At the LDA level, Ge3C [P-3m1] shows a density of states N(E) averaged over approximately E_F ± 0.2 eV of 0.286 states/eV per atom.
At the PBEsol level, SnZnCdO4 [Imma] shows a volumetric mass density of 6.669 g/cm3, a ⟨d_NN⟩ of 2.055 Å, a length of lattice vector a of 6.172 Å, a b lattice parameter of 6.414 Å, a c of 9.070 Å and an average distance from the Sn site to its 6 nearest neighbors of 2.113 Å.